DFT (r2SCAN) gives GeSi2 (Imma, No. 74) (under 2 GPa pressure) a longest distance from Ge to its first shell of neighbours of 2.416 Å and a change in volume of -2.117 %.
hybrid DFT (HSE06) predicts that thortveitite-type Sc2Ge2O7 (ε_biax = -1.5% in the (100) plane) has a longest distance from Ge to its first shell of neighbours of 1.748 Å and a strain normal to the (100) plane of 1.460 %.
hybrid DFT (HSE06) predicts that Sn3Zn4GeN8 (P1, No. 1) (under 15 GPa pressure) has a longest distance from Ge to its first shell of neighbours of 1.845 Å and a change in volume of -7.644 %.
r2SCAN+rVV10 predicts that SnGe3Se3Te (Pm, No. 6) (ε_biax = -0.8% in the (001) plane) has a longest distance from Ge to its first shell of neighbours of 2.764 Å and a strain normal to the (001) plane of 0.381 %.
DFT (r2SCAN) gives CrB-type YGe (ε_biax = -0.8% in the (001) plane) a longest distance from Ge to its first shell of neighbours of 3.187 Å and a strain normal to the (001) plane of 0.499 %.
DFT (r2SCAN) predicts that Si4C3Ge (Pmm2, No. 25) (+2% biaxial (001) strain at constant perpendicular cell length) (remark: doubtful: the k-mesh, or the interpolation on it, may be too coarse) has a longest distance from Ge to its first shell of neighbours of 2.334 Å.
DFT (r2SCAN) predicts that Si2Ge3C (Imm2, No. 44) has a longest distance from Ge to its first shell of neighbours of 2.397 Å.
DFT (r2SCAN) predicts that orthorhombic ZnGeN2 (Pna2_1, No. 33) (ε_biax = +2.25% in the (001) plane) has a longest distance from Ge to its first shell of neighbours of 1.888 Å and a strain normal to the (001) plane of -1.086 %.
DFT (r2SCAN) gives Cu2Pd3Ge (Cmmm, No. 65) (under uniaxial strain of -3% in the [010] direction) a longest distance from Ge to its first shell of neighbours of 2.836 Å and a mean transverse strain of 1.261 %.
DFT (r2SCAN) predicts that GeSi5 (Imm2, No. 44) (under uniaxial strain of -0.75% in the [010] direction) has a longest distance from Ge to its first shell of neighbours of 2.396 Å and a mean transverse strain of 0.145 %.
DFT (PBEsol) predicts that PbSnGe3Si3 (Pm, No. 6) (ε_biax = +1.6% in the (001) plane) has a longest distance from Ge to its first shell of neighbours of 2.685 Å and a strain normal to the (001) plane of -0.994 %.
DFT (r2SCAN) gives TaVGe4 (C2/m, No. 12) (under 20 GPa pressure) a longest distance from Ge to its first shell of neighbours of 3.334 Å and a change in volume of -9.857 %.
DFT (r2SCAN) predicts that Sn2Ge5C (Cmm2, No. 35) has a longest distance from Ge to its first shell of neighbours of 2.600 Å.
DFT (r2SCAN) predicts that Sc2SiGeO7 (Cm, No. 8) (ε_biax = -0.75% in the (001) plane) has a longest distance from Ge to its first shell of neighbours of 1.745 Å and a strain normal to the (001) plane of 0.754 %.
DFT (r2SCAN) gives PbTi8Ge3 (Imm2, No. 44) (under 5 GPa pressure) a longest distance from Ge to its first shell of neighbours of 2.957 Å and a change in volume of -3.446 %.
DFT (r2SCAN) gives titanite-type CaGe2O5 (C2/c, No. 15) (under uniaxial strain of -1% in the [010] direction) a longest distance from Ge to its first shell of neighbours of 1.944 Å and a mean transverse strain of 0.296 %.
DFT (r2SCAN) gives SiGe (Fmmm) (at 2 GPa) a longest distance from Ge to its first shell of neighbours of 2.408 Å and a change in volume of -2.419 %.
DFT (r2SCAN) gives Sr2Ru4Ge2AsP (Amm2) (+1% biaxial strain in the (100) plane) a longest distance from Ge to its first shell of neighbours of 2.439 Å and a strain normal to the (100) plane of -0.396 %.
DFT (r2SCAN) gives Pb2Ge3C (Cm, No. 8) (under 4 GPa pressure) a longest distance from Ge to its first shell of neighbours of 2.696 Å and a change in volume of -5.562 %.